DFT results

Within r2SCAN+D3(BJ), C4H6O2Se2 [P-1, no. 2] (remark: doubtful) is found to have an electron effective mass of 4.60 m_e.
CsMg3ZnPAs2 [Pmm2, no. 25] (-1.5% biaxial strain in the (010) plane, other dimensions held) was studied in r²SCAN, where its electron effective mass equals 0.33 m_e.
Within DFT-LDA, LiNbCoAl [F-43m, no. 216] is found to have an electron effective mass of 0.26 m_e.
Within DFT-LDA, MgHgS2 [P21/m] is found to have an electron effective mass of 0.20 m_e.
Within GGA-PBEsol, ordered Cd0.5Hg0.25Zn0.25S [Pm, no. 6] is found to have an electron effective mass of 0.10 m_e.
Within GGA-PBEsol, ordered TlBr0.8I0.2 [C2/m, no. 12] (-1.5% biaxial strain in the (001) plane) (remark: doubtful) is found to have an electron effective mass of 0.29 m_e.
Within HSE, ordered Mg0.6Zn0.4S0.2Te0.8 [R3m, no. 160] is found to have an electron effective mass of 0.23 m_e.
InAlS2Se [Cmc2_1, no. 36] was studied in r2SCAN+D3(BJ), where its electron effective mass equals 0.30 m_e.